According to r2SCAN+D4, UOI$_{4}$ (space group I4/m) has an E$_{form}$ of -1.33 eV/atom.

At the r2SCAN+rVV10 level, CeGeO$_{4}$ (space group I4$_{1}$/amd) shows an E$_{form}$ of -2.77 eV/atom.

According to DFT (r2SCAN), B33 ZrCu has an E$_{form}$ of -0.13 eV/atom.

At the r2SCAN+rVV10 level, KPdAgAs₂ (space group Cmcm) shows an E$_{form}$ of -0.30 eV/atom.

At the DFT (r2SCAN) level, SrReN$_{3}$ (space group R3c) shows an E$_{form}$ of -0.61 eV/atom.

According to DFT (r2SCAN), V6Al2H3 (space group R32) has an E$_{form}$ of -0.27 eV/atom.

At the DFT (r2SCAN) level, RbY$_{2}$H$_{6}$ (space group I4/mmm) shows an E$_{form}$ of -0.54 eV/atom.

At the r2SCAN+rVV10 level, EuSnBr4 (space group R-3m) shows an E$_{form}$ of -1.52 eV/atom.